Within r²SCAN, double perovskite Ba2CaIrO6 (300 K) is found to have a frequency at which the normalised accumulated lattice thermal conductivity for 100 nm crystallites reaches 50% of 85 1/cm and a frequency at which the normalised accumulated lattice thermal conductivity for 100 nm crystallites reaches 90% of 263 1/cm. Electrons in Cu2SnSe2S (Cmc21) was studied in r²SCAN+SOC (remark: The undoped crystal's own electrons and holes change the coefficient by 10 μV/K or more up to 10¹⁸ per cm³ at 300 K, up to 10¹⁹ at 600 K and up to 10²⁰ at 900 K, and the second set's often at heavier doping and lower temperature too. Those values hang on the gap, and on giving electrons and holes the same relaxation time. r2SCAN usually makes a gap too narrow. HSE06 gives these bands a gap of 0.43 eV), where its Seebeck coefficient at 600 K and a carrier concentration of 1e+18 cm⁻³ equals -78 uV/K, its Seebeck coefficient at 600 K and a carrier concentration of 1e+19 cm⁻³ equals -102 uV/K, its Seebeck coefficient at 600 K and a carrier concentration of 1e+20 cm⁻³ equals -134 uV/K and its Seebeck coefficient at 600 K and a carrier concentration of 1e+21 cm⁻³ equals -78 uV/K. Within r²SCAN+rVV10, tetragonal Ba4Ga2Te2S5 (P4/mbm) is found to have a u_rms of Ba along c at 298 K of 0.101 angstrom, a root-mean-square displacement of barium perpendicular to the c axis at 298 K of 0.103 angstrom, a u_rms of Ga along c at 298 K of 0.087 angstrom, a root-mean-square displacement of gallium perpendicular to the c axis at 298 K of 0.103 angstrom, a u_rms of Te along c at 298 K of 0.097 angstrom and a root-mean-square displacement of tellurium perpendicular to the c axis at 298 K of 0.102 angstrom. luzonite-type In0.25Ga0.75N was studied in r²SCAN, where its dimensionless Fröhlich coupling strength for electrons equals 0.335, its electron polaron binding energy E_p equals 28 meV, its effective mass of the electron polaron equals 0.14 m_0, its Fröhlich α (holes) equals 0.968, its hole polaron stabilization energy equals 83 meV and its m* (hole polaron) equals 1.5 m_0.